First-principles data

Compound, Symmetry, System, Functional, Remark, Result
Pb4SSe3, "Pmmm, No. 47", -, DFT (r2SCAN), doubtful, electron effective mass 0.16 m_0
CmPt2, "Fd-3m, No. 227", -, optPBE-vdW, -, mean atomic volume 19.5 A^3/atom
BaCdCu2P2, "P-3m1, No. 164", lattice parameters set to BaMgCu2P2 values, DFT (r2SCAN), -, density of states within about 0.2 eV of the Fermi energy 0.090 states/eV per atom
BeZn3S4, "P-43m, No. 215", -, SevenNet-0 (machine-learned potential), -, Voigt–Reuss–Hill shear modulus 34.97 GPa; polycrystalline Young's modulus (Hill) 90.87 GPa; single-crystal elastic constant C11 106.7 GPa; single-crystal elastic constant C12 59.87 GPa; single-crystal elastic constant C44 45.78 GPa; max. Γ phonon freq. (computed cell) 492.4 1/cm
Sc2FePd, "P4/mmm, No. 123", -, MACE-MPA-0 (machine-learned potential), -, bulk modulus K 113 GPa
TiCoSi, "P4/nmm, No. 129", -, OFR2, -, density of states within about 0.4 eV of the Fermi energy 0.694 states/eV per atom
InAl3P3As, "Pmm2, No. 25", 1.5 GPa, MN15, -, calculated minimum vertical band gap 3.378 eV
MgGeAs2, I-42d, at 3 GPa, DFT (LDA), -, calculated minimum vertical band gap 0.982 eV
YRhSe, F-43m, -, SevenNet-0 (machine-learned potential), -, heat of formation -0.94 eV per atom
MgRuCuSi, "F-43m, No. 216", -, AM05, -, density of states within about 0.2 eV of the Fermi energy 0.432 states/eV per atom; Fermi velocity averaged over the Fermi surface 6.382 10⁵ m/s
NiAgIn4, "P4/mmm, No. 123", -, r2SCAN-L, -, heat of formation -0.09 eV per atom
In2Ge2Ga2TeSe5, "Amm2, No. 38", -, DFT (r2SCAN), -, heat of formation -0.33 eV per atom